Simulation summary

[HISS] C6Al2Cl10N2S4 (P-1, No. 2): calculated electronic band gap = 1.68 eV
[DFT-LDA] SiGe10C3 (Imm2): calculated electronic band gap = 0.00 eV
[optPBE-vdW] C7H6FN3O4S2 (P1, No. 1): calculated electronic band gap = 3.48 eV
[HSEsol] Ag2CoSnS4 (I-4, No. 82), -1% biaxial strain parallel to (001): calculated electronic band gap = 1.81 eV
[DFT (PBEsol)] Cd3Hg2S3Te2 (I-4m2), -1.2% uniaxial strain along [001]: calculated electronic band gap = 0.00 eV
[AM05] Cr7Sn (Pm-3, No. 200): calculated electronic band gap = 0.00 eV
[DFT (PBEsol)] Hf4Se3Te5, sheet, +0.75% equibiaxial in-plane strain: calculated electronic band gap = 0.00 eV
[hybrid DFT (HSE06)] PbSiCSn (Pmm2, No. 25): calculated electronic band gap = 0.00 eV
[PBEsol+D3] Al4GaSb5 (I-4): calculated electronic band gap = 1.15 eV [expt.: Al0.8Ga0.2Sb (alloy, F-43m): band gap = 1.49 eV (300 K, cast ingot, p-type 8.6e17 to 2.8e18 cm-3, optical)]
[r2SCAN0] In3Ga2BSb6 (P3m1, No. 156) (remark: doubtful: the run may have ended in a false, metastable or unconverged electronic or spin state): calculated electronic band gap = 0.53 eV
[DFT (PBEsol)] Fe2Ni3Ge (P-3m1, No. 164): calculated electronic band gap = 0.00 eV
[DFT-LDA] InBAs2 (P3m1, No. 156), lattice parameters set to InBP2 values: calculated electronic band gap = 0.00 eV
[DFT (PBEsol)] Sr6IrO (P-31m), +1.6% uniaxial strain along [0001]: calculated electronic band gap = 0.00 eV
[vdW-DF3-opt2] C18H10Cl2P2 (P21/c, No. 14): calculated electronic band gap = 2.66 eV
[HISS] Y3PdIn5 (P-62m, No. 189), -1.5% uniaxial deformation along [1-100]: calculated electronic band gap = 0.00 eV
[DFT (PBEsol)] Y2BiO2 (I4/mmm, No. 139), +1.2% uniaxial deformation along [100]: calculated electronic band gap = 0.00 eV [expt.: unstrained Y2BiO2 (I4/mmm): band gap = 0 eV (a metal, no gap)]